UO2(SeO4) in P21/c, no. 14 / HSE06 / computed minimum direct energy gap 4.41 eV / computed fundamental gap including spin–orbit effects 4.09 eV